{"formula": "anatase titanium(IV) oxide", "case": "point defect Co_Ti, charge -2, spin 3/2, about C2 symmetry", "xc": "HSE06", "net spin on all the Co atoms [electrons]": 2.73, "net spin on all the O atoms [electrons]": 0.21, "net spin on all the Ti atoms [electrons]": 0.07}
{"formula": "monoclinic zirconium(IV) oxide", "sg": "No. 14", "case": "point defect Co_Zr, charge 0, spin 5/2, about C1 symmetry", "xc": "PBEsol on HSE06 geometries", "net spin on all the Co atoms [electrons]": 3.04, "net spin on all the O atoms [electrons]": 1.93, "net spin on all the Zr atoms [electrons]": 0.04}